Computed values

formula & symmetry & system & method & remark & result \\
\hline
PbTi2SnO6 & P4/mmm & at 6 GPa & DFT (PBEsol) & doubtful & mean electron effective mass 0.63 electron masses \\
ordered Hf0.25Zr0.75S2 & #6 & - & MACE-MPA-0 (machine-learned potential) & - & volume 21 Å³ per atom \\
Ru-Co-Rh compound Ru2CoRh & #25 & - & DFT (PBEsol) & not the ground state & formation energy 0.1 eV per atom \\
calcium cobalt nickel phosphide CaCoNiP2 & #119 & - & MACE-MPA-0 (machine-learned potential) & - & bulk modulus 99 GPa \\
indium vanadium oxide InVO4 & #65 & - & r2SCAN meta-GGA & - & calculated band gap 0.9 eV \\
As2Ga2InSb & #156 & - & DFT-LDA & without LO-TO splitting & highest zone-center phonon frequency 260 cm⁻¹ \\
Ca2SnGeF8 & P4mm & - & DFT-LDA & - & mean electron effective mass 0.73 electron masses \\
CN3V4 & #221 & [001] axis strained uniaxially by -3.6% & LAK & - & density of states within about 0.2 eV of the Fermi level 0.712 states/eV per atom \\